Computed values

With DFT-PBEsol, we obtain for the band of the antisymmetric Si-C stretch of CH3 bonded to Si (mixed with the rock of CH3 bonded to Si; motion of the slab's own bonds; 2 modes per cell) at the reacting site after the step O-H* + SiMe3Cl → O-SiMe3* + HCl on amorphous SiO2 with 4.1 OH per nm² (1.5 nm² cell) (remark: not checked against measurements; one small patch, and a learned potential made the glass; the product may have lower forms; less sure, as it couples to atoms that were held; rough, from few k-points) an infrared intensity (per cell, summed over both in-plane directions) of 29 km/mol.